Calculated properties

Formula, System, Functional, Remark, Result
gas-phase ligand exchange Ni(acac)2 + SiH3N(CH3)2 → Ni(N(CH3)2)(acac) + SiH3OC(CH3)(CHC(CH3)(O)), acac: acetylacetonate, r2SCAN-D4//ωB97X-D3(BJ), not checked against measurements; a ground state's spin is unsure; a far lower saddle may exist, H(TS) − H(separated reactants) at 298 K for triplet step 1 of 2 45.5 kJ mol⁻¹
gas-phase reaction MoH2Cp2 + Si(CH3)(OSiH3)3 → MoH2(CH3)Cp + Si(OSiH3)3(cyclo[CHCHCHCHCH]), second reactant: a molecular model of a methyl; surface modeled: a low-k organosilicate, r2SCAN-D4//ωB97X-D3(BJ), not checked against measurements, enthalpy of the singlet transition state for step 1 of 2 relative to the separated reactants at 298 K 316.2 kJ mol⁻¹
metathesis reaction YCl3 + SiH2Cl2 → YHCl2 + SiHCl3 in the gas phase, -, ωB97M-V//ωB97X-D3(BJ), not checked against measurements, enthalpy of the singlet transition state for step 1 of 2 relative to the separated reactants at 298 K 36.8 kJ mol⁻¹
gas-phase metathesis reaction Pt(C5H7O2)2 + SiCl4 ⟶ Pt(C5H7O2)Cl + SiCl3OC(CH3)(CHC(CH3)(O)), acac: acetylacetonate, ωB97M-V//ωB97X-D3(BJ), not checked against measurements, enthalpy of the singlet transition state for step 1 of 2 relative to the separated reactants at 298 K 112.5 kJ mol⁻¹
metathesis reaction NbI5 + TiCl4 → NbClI4 + TiCl3I in the gas phase, -, ωB97M-V//ωB97X-D3(BJ), not checked against measurements, enthalpy of the singlet transition state for step 2 of 2 relative to the separated reactants at 298 K -6.5 kJ mol⁻¹
gas-phase silylation Rh(Me-amd)(CO)2 + Si2H6 → Rh(SiH3)(CO)2 + SiH3N(C(CH3)(NCH3))(CH3), "Me-amd: N,N'-dimethylacetamidinate", PBE0-D3(BJ)//ωB97X-D3(BJ), not checked against measurements, enthalpy of the singlet transition state for step 2 of 2 relative to the separated reactants at 298 K -14.3 kJ mol⁻¹
gas-phase ligand exchange TiH(N(CH3)2)2Cl + SiH4 → TiH2(N(CH3)2)2 + SiH3Cl, -, PBE0-D3(BJ)//ωB97X-D3(BJ), not checked against measurements; a lower saddle may exist; one step's saddle wasn't found in DFT, enthalpy of the singlet transition state for step 1 of 2 relative to the separated reactants at 298 K 105.5 kJ mol⁻¹
gas-phase reaction Hf(CH3)2Cp2 + HOSiH2OSiH2OH → Hf(OSiH2OSiH2OH)(CH3)2Cp + CpH, path: direct proton transfer from the second OH; second reactant: a molecular model of a pair of neighbouring silanols; surface modeled: silica, PW6B95-D3(BJ)//ωB97X-D3(BJ), "not checked against measurements; part of the path wasn't followed, so the barrier may be higher", enthalpy of the singlet transition state for step 1 of 2 relative to the separated reactants at 298 K 45.6 kJ mol⁻¹
the gas-phase protolysis RuCl2(CO)3 + N2H4 → Ru(NH2NH)Cl(CO)3 + HCl, -, CCSD(T)//ωB97X-D3(BJ), "the same calculation in ωB97M-V missed its lab check on activation energies; its basis overbinds saddles with such heavy atoms, so the barrier is probably too low", enthalpy of the singlet transition state for step 2 of 2 relative to the separated reactants at 298 K -68.4 kJ mol⁻¹
the gas-phase protolysis Co(EtCp)2 + HCl → Co(EtCp)Cl + EtCpH, EtCpH: 1-ethylcyclopentadiene, r2SCAN-D4//ωB97X-D3(BJ), the same calculation in ωB97M-V missed its lab check on activation energies; DFT didn't confirm the whole path, "ΔH≠ at T = 298 K, doublet spin surface, step 2 of 2, relative to separated reactants 47.4 kJ mol⁻¹"
gas-phase reaction of Ti(N(CH3)2)4 with SiH2Cl2 to form Ti(N(CH3)2)3(SiHCl2) and HN(CH3)2, -, PBE0-D3(BJ)//ωB97X-D3(BJ), "not checked against measurements; part of the path wasn't followed, so the barrier may be higher", enthalpy of the singlet transition state for step 2 of 2 relative to the separated reactants at 298 K 62.0 kJ mol⁻¹
the gas-phase ligand exchange TaI5 + BCl3 → TaClI4 + BCl2I, -, ωB97M-V//ωB97X-D3(BJ), not checked against measurements, enthalpy of the singlet transition state for step 1 of 2 relative to the separated reactants at 298 K 3.6 kJ mol⁻¹
insertion MoO2Cl2(g) + GeH2(g) → MoO2(GeH2Cl)Cl(g), -, PBE0-D3(BJ)//ωB97X-D3(BJ), the same calculation in ωB97M-V missed its lab check on activation energies, enthalpy of the singlet transition state for step 2 of 2 relative to the separated reactants at 298 K -140.4 kJ mol⁻¹
gas-phase protolysis Rh(hfac)(CO)2 + (CH3)2NNH2 → Rh(CH3N(CH3)NH)(CO)2 + Hhfac, "Hhfac: hexafluoroacetylacetone (enol), hfac: hexafluoroacetylacetonate", r2SCAN-D4//ωB97X-D3(BJ), the same calculation in ωB97M-V missed its lab check on activation energies; a lower saddle may exist; one step's saddle wasn't found in DFT, enthalpy of the singlet transition state for step 1 of 2 relative to the separated reactants at 298 K 35.4 kJ mol⁻¹
metathesis reaction IrF6 + In(CH3)3 → Ir(CH3)F5 + In(CH3)2F in the gas phase, -, PBE0-D3(BJ)//ωB97X-D3(BJ), not checked against measurements; DFT didn't confirm the whole path; strong spin-orbit coupling is left out, "transition-state enthalpy at 298 K relative to the separated reactants, quartet path, step 2 of 2 -90.1 kJ mol⁻¹"
gas-phase addition reaction Rh[MeC(NMe)2](CO) + H2S → RhH[MeC(NMe)2](SH)(CO), "Me-amd: N,N'-dimethylacetamidinate", r2SCAN-D4//ωB97X-D3(BJ), the same calculation in ωB97M-V missed its lab check on activation energies, enthalpy of the singlet transition state for step 2 of 2 relative to the separated reactants at 298 K -135.4 kJ mol⁻¹
the gas-phase ligand exchange ReF6 + BCl3 → ReClF5 + BCl2F, -, PW6B95-D3(BJ)//ωB97X-D3(BJ), not checked against measurements; strong spin-orbit coupling is left out, "ΔH≠ at T = 298 K, doublet spin surface, step 2 of 2, relative to separated reactants 47.7 kJ mol⁻¹"
protonolysis reaction RhF6(g) + HCOOH(g) → Rh(HCOO)F5(g) + HF(g), -, PW6B95-D3(BJ)//ωB97X-D3(BJ), the same calculation in ωB97M-V missed its lab check on activation energies, "transition-state enthalpy at 298 K relative to the separated reactants, quartet path, step 3 of 3 2.1 kJ mol⁻¹"
gas-phase ligand exchange PtH2(CH3)Cp + AlH3 → PtH3Cp + AlH2(CH3), -, ωB97M-V//ωB97X-D3(BJ), not checked against measurements; one step's saddle wasn't found in DFT, enthalpy of the singlet transition state for step 1 of 2 relative to the separated reactants at 298 K 30.8 kJ mol⁻¹
metathesis reaction RhCl(CO)2 + GeH4 → RhH(CO)2 + GeH3Cl in the gas phase, -, r2SCAN-D4//ωB97X-D3(BJ), not checked against measurements, enthalpy of the singlet transition state for step 2 of 2 relative to the separated reactants at 298 K -32.0 kJ mol⁻¹
gas-phase ligand exchange Ru(CH2CHCH2)2(cod) + SiH3N(CH3)2 → Ru(CH2CHCH2)(N(CH3)2)(cod) + SiH3CH2CHCH2, "cod: 1,5-cyclooctadiene", r2SCAN-D4//ωB97X-D3(BJ), "not checked against measurements; part of the path wasn't followed, so the barrier may be higher", singlet TS enthalpy at 298 K with respect to the isolated reactants 184.4 kJ mol⁻¹
gas-phase reaction Si(CH3)2(N(CH3)2)2 + Si(NH2)(OSiH3)3 → Si(CH3)2(NH2)(N(CH3)2) + Si(OSiH3)3(N(CH3)2), second reactant: a molecular model of an amino group on oxide; surface modeled: silicon oxynitride, PBE0-D3(BJ)//ωB97X-D3(BJ), "not checked against measurements; part of the path wasn't followed, so the barrier may be higher", singlet TS enthalpy at 298 K with respect to the isolated reactants 88.1 kJ mol⁻¹
metathesis reaction VCl4 + Al(C2H5)3 → V(C2H5)Cl3 + Al(C2H5)2Cl in the gas phase, -, PBE0-D3(BJ)//ωB97X-D3(BJ), "not checked against measurements; part of the path wasn't followed, so the barrier may be higher", "transition-state enthalpy at 298 K (relative to the separated reactants, doublet path) -24.9 kJ/mol"
the gas-phase ligand exchange Rh(CH2CHCH2)(CO)2 + GeH4 → RhH(CO)2 + GeH3CH2CHCH2, -, ωB97M-V//ωB97X-D3(BJ), not checked against measurements, enthalpy of the singlet transition state for step 1 of 2 relative to the separated reactants at 298 K 7.9 kJ mol⁻¹